- elemental silicon (Fd$\bar{3}$m, no. 227), cleavage fracture on a (111) plane decorated with Mg_Si substitutional defects, 1.95 Mg per nm² or 1 per 4 primitive cells of the plane, neutral cell, cut between atomic planes 2.36 Å apart: PBEsol on rescaled r2SCAN geometries (remark: not checked against measurements) W$_{sep}$(with Mg) − W$_{sep}$(pure) per Mg atom for rigid cleavage -1.69 eV, peak cohesive stress in unrelaxed cleavage, approximated by the stress at r2SCAN's peak-stress opening 18.4 GPa, peak traction change Δσ$_{max}$/σ$_{max}$,0 relative to the pure crystal (estimated at the r²SCAN peak opening) -13.8 %
- copper (Fm$\bar{3}$m, no. 225), cleavage fracture on a (111) plane decorated with Mg_Cu substitutional defects, 4.52 Mg per nm² or 1 per 4 primitive cells of the plane, neutral cell, cut between atomic planes 2.06 Å apart: PBEsol on rescaled r2SCAN geometries (remark: not checked against measurements) W$_{sep}$(with Mg) − W$_{sep}$(pure) per Mg atom for rigid cleavage -0.33 eV, peak cohesive stress in unrelaxed cleavage, approximated by the stress at r2SCAN's peak-stress opening 21.5 GPa, peak traction change Δσ$_{max}$/σ$_{max}$,0 relative to the pure crystal (estimated at the r²SCAN peak opening) -9.4 %
- AlN (P63mc), cleavage through a sheet of Mg on Al sites in the (10-10) plane, wurtzite structure, 1.62 Mg per nm² or 1 per 4 primitive cells of the plane, neutral cell, cut between atomic planes 1.79 Å apart, with Al and N outermost on both sides: PBEsol on rescaled r2SCAN geometries (remark: not checked against measurements) W$_{sep}$(with Mg) − W$_{sep}$(pure) per Mg atom for rigid cleavage -1.56 eV, peak cohesive stress in unrelaxed cleavage, approximated by the stress at r2SCAN's peak-stress opening 39.4 GPa, peak traction change Δσ$_{max}$/σ$_{max}$,0 relative to the pure crystal (estimated at the r²SCAN peak opening) -6.5 %